Calculated properties

r2SCAN predicts that SrLaMgRuO6 (Pc) has a net spin moment of 0.00 Bohr magnetons per atom.

r2SCAN and HSE06 predicts that monoclinic Ag1 O8 Ru1 S2 (#12) has a total (electronic + ionic) dielectric constant of 7.9.

r2SCAN gives triclinic B1 Li3 O8 P2 (#2) a total (electronic + ionic) dielectric constant of 6.5.

r2SCAN+rVV10 gives P-gold(I) bromide an average on-site harmonic force constant for gold of 109 N/m and an average on-site harmonic force constant for bromine of 92 N/m.